DFT results

[HSE06] CaIn2Se4 (R-3m): calculated lowest direct bandgap = 2.02 eV
[HSE06] RbNaTa2O6 (No. 38): calculated lowest direct bandgap = 3.99 eV
[HSE06] Ag2S (silver sulfide) (No. 63): calculated lowest direct bandgap = 2.11 eV; vs experimental value: Ag2S (P21/c): band gap = 1.14 eV
[HSE06] Cs2PbI2Br2 (No. 139): calculated lowest direct bandgap = 2.66 eV, calculated E_gap with SO coupling = 1.79 eV
[HSE06] CsYMo2O8 (P-3m1): calculated lowest direct bandgap = 5.58 eV
[HSE06] Na(H2S)(SeH) (No. 12): calculated lowest direct bandgap = 4.07 eV
[r²SCAN] GeSiO4 (No. 65): calculated lowest direct bandgap = 4.06 eV
[HSE06] CdSiSe2S (P42/mnm): calculated lowest direct bandgap = 3.43 eV
[HSE06] Ge2(OH)Br (No. 8): calculated lowest direct bandgap = 1.02 eV
[HSE06] Cs2Cd3Te4 (No. 72): calculated lowest direct bandgap = 2.45 eV; vs experimental value: band gap = 2.45 eV (direct)
[HSE06] Zn2P2S6 (zinc phosphorus trisulfide) (No. 12): calculated lowest direct bandgap = 3.57 eV
[GGA-PBEsol] KNaSn2O3 (Cm): calculated lowest direct bandgap = 2.01 eV
[HSE06] CuCd2I5 (No. 63): calculated lowest direct bandgap = 2.51 eV
[HSE06] tetragonal silver tantalate: calculated lowest direct bandgap = 3.19 eV
[HSE06] NdTaO4 (P21/c) (remark: 4f levels left out): calculated lowest direct bandgap = 5.34 eV
[HSE06] Mg2GaSbO6 (No. 146): calculated lowest direct bandgap = 4.61 eV